DFT results

| Compound | Case | Theory | Remark | Smallest Co-Ni spacing around the Co solute [angstrom] | Smallest Co-Al spacing around the Co solute [angstrom] | Bader charge of the Co solute [e] | Hirshfeld magnetic moment of the Co solute [μ_B] | Voronoi volume of the Co solute [Å3] |
|---|---|---|---|---|---|---|---|---|
| Co replacing Al at the coincidence interface of NiAl(110) with O-terminated α-quartz SiO₂(0001) | energetically preferred site, 1.74 nm² of interface per solute atom, 15:8 surface cells matched at 30°, mismatch strain of 2.9% and 0.8% taken up by SiO₂ | r2SCAN meta-GGA | an idealized interface, with no sites tried inside the SiO2; the partner has distorted | 2.30 | 2.68 | 0.08 | 1.90 | 11.3 |